Simulation summary

LaAuZn2In (space group I-4m2) | r2SCAN+D4+SOC | D(E) averaged from about 0.2 eV below to about 0.2 eV above EF: 0.622 states/eV per atom
InPt2Np2 (space group P4/mbm) | LDA | D(E) averaged from about 0.2 eV below to about 0.2 eV above EF: 3.397 states/eV per atom | spin polarization around the Fermi energy: 79.92 % | largest atomic spin magnetic moment: 3.403 μB
Ni3Fe (space group R-3m) | HSE12s | D(E) averaged from about 0.2 eV below to about 0.2 eV above EF: 0.272 states/eV per atom | spin polarization around the Fermi energy: -29.50 % | largest atomic spin magnetic moment: 3.310 μB; vs expt.: Fe0.25Ni0.75 (Pm-3m): ordered moment 3.1 μB (single crystal, for Fe, 300 K, atomically ordered, neutron scattering)
ZnZr2N (space group Cmcm), (001) surface plane, film thickness 6.6 Å | HSE06 | D(E) averaged from about 0.2 eV below to about 0.2 eV above EF: 0.377 states/eV per atom
IrB2 (space group Pmmn) | PBEsol | D(E) averaged from about 0.2 eV below to about 0.2 eV above EF: 0.271 states/eV per atom
Rh3W (space group Pmmn), (001) surface plane, film thickness 4.7 Å | rev-vdW-DF2 | D(E) averaged from about 0.2 eV below to about 0.2 eV above EF: 1.477 states/eV per atom
Pt5Ta, (110)-oriented slab, approximately 14 Å thick, {311} in cubic notation, with palladium replacing the outermost platinum | r²SCAN | D(E) averaged from about 0.2 eV below to about 0.2 eV above EF: 0.576 states/eV per atom
Bi2AsS (space group R-3m), (11-20) surface plane, film thickness 6.0 Å | HSE12s+SOC (remark: doubtful) | D(E) averaged from about 0.2 eV below to about 0.2 eV above EF: 0.346 states/eV per atom
UAl3 (space group Pm-3m) | HSEsol (remark: not the ground state) | D(E) averaged from about 0.2 eV below to about 0.2 eV above EF: 0.395 states/eV per atom | spin polarization around the Fermi energy: 19.74 % | largest atomic spin magnetic moment: 2.318 μB
Ga2CuLaMg (space group I-4m2), (100) surface plane, film thickness 4.3 Å | r2SCAN+SOC | D(E) averaged from about 0.2 eV below to about 0.2 eV above EF: 0.764 states/eV per atom
InCaF6 (space group Fm-3m), (001) surface plane, film thickness 12.9 Å | PBEsol | D(E) averaged from about 0.2 eV below to about 0.2 eV above EF: 1.981 states/eV per atom
Ti7Cr6 (space group R-3m), (10-11) surface, 8.2 Å film | HSE06 | D(E) averaged from about 0.2 eV below to about 0.2 eV above EF: 0.688 states/eV per atom
NiRhMo2 (space group I4/mmm), (100) surface plane, film thickness 7.5 Å | r2SCAN+rVV10 | D(E) averaged from about 0.2 eV below to about 0.2 eV above EF: 0.874 states/eV per atom
GaCr2N (space group R3m), (11-20) surface plane, film thickness 5.7 Å | PBEsol | D(E) averaged from about 0.2 eV below to about 0.2 eV above EF: 0.688 states/eV per atom | spin polarization around the Fermi energy: 12.73 %
BaAl2Ge2 (space group I4/mmm), (100) surface, 8.5 Å film | PBEsol (remark: doubtful) | D(E) averaged from about 0.2 eV below to about 0.2 eV above EF: 0.468 states/eV per atom
Cu2PtRh (space group R3m), (11-20) surface plane, film thickness 8.0 Å | PBEsol (remark: doubtful) | D(E) averaged from about 0.2 eV below to about 0.2 eV above EF: 1.270 states/eV per atom